C2H4 adsorbate on the RhAl(110) slab with mixed Al–Rh termination and a pre-existing adlayer of 4.0 Al(CH3) units per nm², in-plane cell area 1.01 nm² by optB88-vdW//rev-vdW-DF2 (remark: the same calculation in rev-vdW-DF2 missed its lab check on clean surfaces; the layer rearranges into a lower form than its reference) => adsorption energy (negative if bound) -0.93 eV, change in adsorption energy from the clean surface (positive if weaker) 0.10 eV
Ir(hfac)(CO)2 adsorbed on Ir(211) precovered with 5.5 CH3 per nm², 1.82 nm² cell, hfac: hexafluoroacetylacetonate by r2SCAN+rVV10//rev-vdW-DF2 (remark: the same calculation in rev-vdW-DF2 missed its lab check on clean surfaces) => adsorption energy (negative if bound) -3.39 eV
CO2 on the bare InP(110) surface, 0.68 intact molecules per nm² by HSE06-D3//r2SCAN+rVV10 (remark: the same calculation in r2SCAN+rVV10 missed its lab check) => adsorption energy (negative if bound) -0.37 eV
adsorbed CH3I on the Mo–Si-terminated t-MoSi2(110) surface (t = tetragonal) by r2SCAN+rVV10//rev-vdW-DF2 (remark: the same calculation in rev-vdW-DF2 missed its lab check) => adsorption energy (negative if bound) -1.07 eV, formation energy (against CH4(g), HI(g) and H2(g)) -0.34 eV
CH3CH2OH adsorbed on Ru(0001) precovered with 5.9 CH3 per nm², 1.02 nm² cell by rev-vdW-DF2 (remark: this method missed its lab check on clean surfaces) => adsorption energy (negative if bound) -0.48 eV
GeH4 on the bare GaAs(110) surface, 0.74 intact molecules per nm² by r2SCAN+rVV10 (remark: this method missed its lab check) => adsorption energy (negative if bound) -0.37 eV
SiH3CH3 adsorbed on the Si-terminated TaSi2(10-12) surface pre-covered by 6.5 I nm⁻², in-plane cell area 1.53 nm² by RPBE//rev-vdW-DF2 (remark: the same calculation in rev-vdW-DF2 missed its lab check on clean surfaces; the surface itself rearranges; an adsorbed state may be short-lived) => adsorption energy (negative if bound) 0.11 eV
acetic acid adsorbed on AlN(0001), with three F for every four top Al atoms, coverage 1.00 per nm², intact by r2SCAN+rVV10 (remark: not checked against measurements; the slab has an unscreened polarization field; a bond of the surface opens) => adsorption energy (negative if bound) -3.15 eV
Ru(EtCp)2 adsorbed on bare In0.5Ga0.5As(110), 0.51 intact molecules per nm² by rev-vdW-DF2//r2SCAN+rVV10 (remark: the same calculation in r2SCAN+rVV10 missed its lab check; the alloy is an ordered stand-in) => adsorption energy (negative if bound) -0.83 eV
WF6 adsorbed on fluorinated α-Al2O3(1-102) with 8.2 terminal F and 8.2 bridging F per nm², 0.82 intact molecules per nm² by RPBE-D3//r2SCAN+rVV10 (remark: not checked against measurements; the surface is metastable, as it has a lower form; a bond of the surface opens) => adsorption energy (negative if bound) -0.64 eV
O3 adsorbed on fluorinated anatase TiO2(001), with 4.7 terminal F per nm², coverage 0.78 per nm², intact by ωB97M-V//r2SCAN+rVV10 (remark: not checked against measurements; the real surface's reconstruction is left out) => adsorption energy (negative if bound) -0.38 eV
MoOCl4(ads) on CH3-precovered Mo(321) with a CH3 areal density of 7.2 × 10^14 cm⁻², in-plane cell area 1.11 nm² by RPBE//rev-vdW-DF2 (remark: the same calculation in rev-vdW-DF2 missed its lab check on clean surfaces; the layer rearranges into a higher form than its reference, and a lower one may exist; the search may have missed a lower arrangement of the layer) => adsorption energy (negative if bound) 0.18 eV